First-principles data

AlCuAgCo (I-4m2), +2% biaxial strain in the (001) plane, other dimensions held by PET-OMat-S (machine-learned potential) => strain energy per atom 9.198 meV/atom, mean biaxial stress (tension positive) 5.088 GPa
aragonite-type PbCO3, -1% biaxial strain in the (001) plane by DFT-PBE => strain energy per atom 0.775 meV/atom, mean biaxial stress (tension positive) -0.695 GPa
TaSbO5 (P2/m), +2.4% biaxial strain in the (001) plane, other dimensions held by DFT-PBEsol => strain energy per atom 20.91 meV/atom, mean biaxial stress (tension positive) 11.30 GPa
HfZrO4 (Pmmn), +1.6% uniaxial strain along [001], other dimensions held by DFT-PBE => strain energy per atom 1.962 meV/atom, uniaxial stress (tension positive) 3.828 GPa
4H-Ge, +3% biaxial strain in the (0001) plane, other dimensions held by PET-OMat-S (machine-learned potential) => strain energy per atom 17.85 meV/atom, mean biaxial stress (tension positive) 3.741 GPa
ZrHfSi2O8 (I-4m2), +1.6% biaxial strain in the (001) plane by PET-MAD-S 1.6 (machine-learned potential) => strain energy per atom 6.643 meV/atom, mean biaxial stress (tension positive) 5.847 GPa
α-cristobalite SiO2, +3.6% biaxial strain in the (001) plane, other dimensions held by BKS (force field) => strain energy per atom 7.538 meV/atom, mean biaxial stress (tension positive) 2.344 GPa
baddeleyite-type TiO2, +1% biaxial strain in the (100) plane by PET-MAD-S 1.6 (machine-learned potential) (remark: doubtful) => strain energy per atom -5.147 meV/atom, mean biaxial stress (tension positive) -5.198 GPa
AlInO3 (Cm), -3% biaxial strain in the (001) plane, other dimensions held by revPBE+D3 => strain energy per atom 14.52 meV/atom, mean biaxial stress (tension positive) -6.822 GPa
Co4NiSi10 (R-3m), -1.5% biaxial strain in the (10-10) plane by PET-OMat-S (machine-learned potential) => strain energy per atom 5.233 meV/atom, mean biaxial stress (tension positive) -4.344 GPa
t-Te, +1.5% biaxial strain in the (0001) plane by SevenNet-l3i5+D3(BJ) (machine-learned potential) => strain energy per atom 0.764 meV/atom, mean biaxial stress (tension positive) 0.243 GPa
ZnMgF4 (Cmmm), -1.6% uniaxial strain along [010] by PET-MAD-S 1.6 (machine-learned potential) => strain energy per atom 1.696 meV/atom, uniaxial stress (tension positive) -3.054 GPa
TiSnPb2O6 (Amm2), -1% biaxial strain in the (001) plane by DFT-PBEsol => strain energy per atom 1.604 meV/atom, mean biaxial stress (tension positive) -1.856 GPa
B20 RuGe, -1% uniaxial strain along [110] by PET-MAD-S 1.6 (machine-learned potential) => strain energy per atom 0.626 meV/atom, uniaxial stress (tension positive) -1.626 GPa
CuRbTe (P4/nmm), +0.5% biaxial strain in the (001) plane by DFT-PBE => strain energy per atom 0.162 meV/atom, mean biaxial stress (tension positive) 0.204 GPa
anti-CdCl2-type Cs2O, +2% biaxial strain in the (0001) plane by PET-OMat-S (machine-learned potential) => strain energy per atom 2.071 meV/atom, mean biaxial stress (tension positive) 0.446 GPa
TiZrS2Se2 (P3m1), -4.5% biaxial strain in the (0001) plane, other dimensions held by PBE+D3(BJ) => strain energy per atom 44.12 meV/atom, mean biaxial stress (tension positive) -7.610 GPa
hexagonal HgO, +0.75% biaxial strain in the (0001) plane by DFT (LDA) => strain energy per atom 0.331 meV/atom, mean biaxial stress (tension positive) 0.444 GPa
Te2As2S (C2/m), +2.4% biaxial strain in the (100) plane, other dimensions held by PBE+D3(BJ) => strain energy per atom 8.781 meV/atom, mean biaxial stress (tension positive) 2.414 GPa
In2CdSe4 (I-42m), +2.4% biaxial strain in the (001) plane, other dimensions held by DFT-PBEsol => strain energy per atom 6.903 meV/atom, mean biaxial stress (tension positive) 1.634 GPa
HfO2 (P4_2/nmc), +1% biaxial strain in the (001) plane by rSCAN => strain energy per atom 3.981 meV/atom, mean biaxial stress (tension positive) 6.170 GPa
hcp Ru, -1.6% biaxial strain in the (10-10) plane by GFN1-xTB (tight binding) => strain energy per atom 10.59 meV/atom, mean biaxial stress (tension positive) -8.578 GPa
La3Ta2N3O4 (I-4m2), -1.5% uniaxial strain along [110] by PET-OMat-S (machine-learned potential) => strain energy per atom 1.381 meV/atom, uniaxial stress (tension positive) -2.034 GPa
Na2CoNiO4 (P-3m1), -1.6% biaxial strain in the (0001) plane by CHGNet 0.3.0 (machine-learned potential) => strain energy per atom 3.214 meV/atom, mean biaxial stress (tension positive) -2.945 GPa
TiNb2TaO8 (Pm), +3.6% biaxial strain in the (010) plane, other dimensions held by SevenNet-0 (machine-learned potential) => strain energy per atom 32.35 meV/atom, mean biaxial stress (tension positive) 9.757 GPa
NbCuCs2Se4 (Fddd), +3% uniaxial strain along [001] by PET-OMat-S (machine-learned potential) => strain energy per atom 1.489 meV/atom, uniaxial stress (tension positive) 0.425 GPa
AuRbO2 (Cmcm), +2.4% biaxial strain in the (001) plane by DFT-PBEsol => strain energy per atom 3.906 meV/atom, mean biaxial stress (tension positive) 1.246 GPa
ZnMgO2 (R-3m), -2.25% uniaxial strain along [0001] by DFT (r2SCAN) => strain energy per atom 4.578 meV/atom, uniaxial stress (tension positive) -6.715 GPa
AlGa3O6 (Cm), -0.5% biaxial strain in the (010) plane by DFT-PBEsol => strain energy per atom 0.716 meV/atom, mean biaxial stress (tension positive) -1.925 GPa
C40 Sn2Hf, -1.2% biaxial strain in the (0001) plane by r²SCAN+SOC (remark: doubtful) => strain energy per atom 4.920 meV/atom
In2GaAlN4 (P3m1), +1% biaxial strain in the (0001) plane, other dimensions held by GFN1-xTB (tight binding) => strain energy per atom 1.625 meV/atom, mean biaxial stress (tension positive) 1.872 GPa
Sn2CuCo (P-3m1), -2.4% biaxial strain in the (11-20) plane by PET-OMat-S (machine-learned potential) => strain energy per atom 8.980 meV/atom, mean biaxial stress (tension positive) -3.481 GPa